Calculated properties

crystal, space group, theory, remark, total magnetic moment per atom [μB/atom]
LiCrPO4, Pnma, HSE06, -, 0.00
BaPuF6, C2, r2SCAN, the magnetic order is undecided, 0.50
gadolinium rhodium hydride GdRh5H4, P1, r2SCAN, -, 0.70
nickel chromium rhenium oxide NiCrReO6, P-421m, r2SCAN+U, -, 0.00
LuTaO3(TeO3), Pna21, r2SCANh, -, 0.00
Cs2NiCrS4, C2, r2SCAN, -, 0.00
ThTeCl2, C2/m, r2SCAN+rVV10, -, 0.00
Lu2ScAu2, P4/mbm, r2SCAN, -, 0.22
Be4SiN4, P63mc, r2SCAN, -, 0.00
rubidium sodium holmium fluoride Rb2NaHoF6, I4/m, HSE06, 4f moments left out, 0.00
rubidium bismuth bromide Rb3Bi2Br9, R3, r2SCAN, -, 0.00
yttrium silver oxide Y4Ag4O9, R3m, r2SCAN, -, 0.00